Simulation summary

## Mo(CH3C(CH2)(CH3)N)((CH3)3CN)(ads) → Mo((CH3)3CN)(ads) + CH3C(CH2)(CH3)N(ads) on Mo(110)
r²SCAN+rVV10//rev-vdW-DF2 results
remark: this method puts whole depositions too far uphill; a ligand is bound by another atom than usual; a bond is so stretched that an adsorbate may be little more than its pieces
Δ_rE for separately adsorbed species: 0.14 eV

## aqueous-phase Si–O bond scission by H2O in the Si(OH)3–OB(OH)2 cluster model of borosilicate glass, extra explicit H2O: 3, medium: pure water, mechanism: associative
ωB97M-V/SMD//B3LYP-D4 results
remark: this method missed its lab check
reactant complex (RC) electronic energy relative to infinitely separated reactants: -48.5 kJ/mol
electronic energy of the first transition state (Si-O bond formation) relative to the separated reactants: -11.2 kJ/mol
first-intermediate (adduct) electronic energy relative to the free reactants: -13.9 kJ/mol
electronic energy of the second transition state (2 hydrogen transfers) with respect to the isolated reactants: 15.1 kJ/mol
ΔE_elec of INT2 (adduct) vs. separated reactants: 7.1 kJ/mol
ΔE_el(TS3, Si–O cleavage + H transfer) vs. separated reactants: 15.7 kJ/mol

## InP in F-43m, Y on In's site at the coherent twin boundary on (111), a rotation twin, charge 0
r²SCAN (VASP) results
ΔV_rel at a site remote from the fault plane: 10.0 Å³

## CH3C(O)NCH2* → CH3C(O)NCH* + H* on Cu(111)
rev-vdW-DF2 results
remark: this method missed its lab check
E_a from the adsorbed reactant: 1.30 eV
transition-state level on the energy profile, with the gas-phase reactant as zero: -0.02 eV

## the gas-phase dissociation Ag(PMe3) → Ag + PMe3
PBE0-D3(BJ)//ωB97X-D3(BJ) results
remark: not checked against measurements
bond dissociation energy at 0 K: 0.54 eV

## GaN, molybdenum in an interstitial position (Mo_{i}), total magnetic moment 2 μB for q = +2 and 1 μB for q = +1
DD-r²SCAN + one-dimensional multiphonon theory with HSE06 coupling results
remark: from an extrapolated curve; near or past the s-wave limit, so it only shows fast capture; such values missed their lab check badly, and real capture can be far faster
σ_n(T = 300 K) for direct multiphonon capture of an electron at a defect of charge +2: 1.2e-13 cm²

## W in Im-3m, free-standing 1.11 nm thick (100) film, 7 atomic layers, 300 K, current along [001]
r²SCAN results
remark: not checked against measurements; the relaxation wasn't fully converged; magnetic here, unlike the bulk, perhaps spuriously; functionals differ widely on its moments
ballistic Landauer conductance per unit width at μ − E_F = -0.2 eV: 12.6 G₀/nm
ballistic Landauer conductance per unit width at μ − E_F = -0.1 eV: 12.5 G₀/nm
ballistic Landauer conductance per unit width at μ − E_F = +0.1 eV: 13.7 G₀/nm
ballistic Landauer conductance per unit width at μ − E_F = +0.2 eV: 13.7 G₀/nm

## Si2N2O in the amorphous state, reaction Si-N + HF → Si-F + H-N of one molecule with one Si-N bond, for one 1.75 Å Si–N bond chosen for its low-energy transition state, attacked Si coordinated by 4 N, leaving N by 3 Si, Si–N–Si angles 115° and 154° to that bond
transition-state theory on r²SCAN+rVV10 results
remark: not checked against measurements; a learned potential made the glass; the attacked bond doesn't fully break; no tunnelling or back reaction
pre-exponential factor including the ZPE term at 25 °C (log10 of the value in s⁻¹): 12.8
log10 of the first-order rate constant in s⁻¹ at 400 °C for a molecule adjacent to the bond: 9.6
log10 of the reaction rate per bond in s⁻¹ at 400 °C, in equilibrium with the gas at 1 bar: 5.5
pre-exponential factor including the ZPE term at 400 °C (log10 of the value in s⁻¹): 12.5
log10 of the first-order rate constant in s⁻¹ at 900 °C for a molecule adjacent to the bond: 10.7
log10 of the reaction rate per bond in s⁻¹ at 900 °C, in equilibrium with the gas at 1 bar: 5.5

## SiH3CH3 adsorbed on Si-terminated NiSi2(111)
rev-vdW-DF2 results
remark: this method missed its lab check
ΔE_ads (negative for stable adsorption): -0.28 eV
formation energy taking CH4(g), SiH4(g) and H2(g) as reference states: -0.03 eV

## rock salt AlN with Lu on 33.3% of the cation sites, stress-free, one quasi-random Al32Lu16N48 cell
GGA-PBEsol results
remark: the same calculation in r2SCAN+rVV10 missed its lab check
energy above the wurtzite phase: 177.8 meV per formula unit

## InGaZnO4 in the amorphous state, Zn atom (bonded to 4 O; 2.90 Å from the defect) at an O vacancy (charge +2; the missing O was bonded to 1 In and 2 Ga; nearest metals Ga at 1.9 Å, Ga at 2.2 Å, In at 2.3 Å, Zn at 2.8 Å and Zn at 2.9 Å)
HSE06 on r²SCAN geometries results
remark: such values missed their lab check; a learned potential made the glass
⁶⁷Zn C_Q: -19.6 MHz

## porous organosilicate glass (SiCOH) with two methyl groups to three Si (modelled as Si27C18O45H54), one NH3 molecule
transition-state theory on r²SCAN+rVV10 results
remark: not checked against measurements; the glass is a bond-switching model; uncertain by an order of magnitude or more; a real film may be far more permeable; in some cells what the saddle joins is unconfirmed, or one of the path's saddles is unconfirmed, so the barrier may be too low, or a lower path may be missing, or the top is approximate, as no saddle converged
5-cell median of log₁₀ permeability at 25 °C in the dilute limit, with permeability in mol·m/(m²·s·Pa): -11.0
5-cell median of log₁₀ permeability at 200 °C in the dilute limit, with permeability in mol·m/(m²·s·Pa): -12.1
5-cell median of log₁₀ permeability at 400 °C in the dilute limit, with permeability in mol·m/(m²·s·Pa): -12.5

## interstitial Nb in amorphous TiN, largest interstitial voids as initial sites, relaxed, arithmetic mean over sites
r²SCAN results
remark: this method missed its lab check; a learned potential made the glass; other atoms move most in some hops; some hops don't start from their lowest state; the glass settled further at some sites; single hops understate the barrier to diffusion
lowest single-hop migration barrier: 1.99 eV
transition-state solution energy for the easiest hop, relative to bulk niobium: 1.76 eV

## LaOs4Sb12 in Im-3, No. 204, crystal structure from r2SCAN
r²SCAN + Boltzmann transport with a constant mean free path results
remark: this method missed its lab check
Hall carrier concentration n_H at 295 K (from the magnitude of the mean R_H): 0.299 ×10²² cm⁻³
μ_H(295 K) per nm of mean free path: 5.81 cm²/Vs

## one F atom adsorbed on clean p(2×2)-reconstructed Si(100) with asymmetric dimers
r²SCAN+rVV10 results
remark: may depend on the cell and k-mesh
d_min(adatom–Si) at the saddle point of the lowest-energy hopping path: 1.85 angstrom
height h at the TS of the most favorable hop, above the top atom of the clean surface: 0.28 angstrom
adatom local spin magnetic moment, magnitude, by Hirshfeld analysis at the saddle of the minimum-barrier hop: 0.00 μB

## an isolated pair of neutral Ga and Cs atoms, lowest electronic state found, head-on collision, by centre-of-mass energy
scalar-relativistic LDA results
remark: not checked against measurements
distance of closest approach r_0 at E = 1000 eV: 0.657 angstrom
distance of closest approach r_0 at E = 3000 eV: 0.4658 angstrom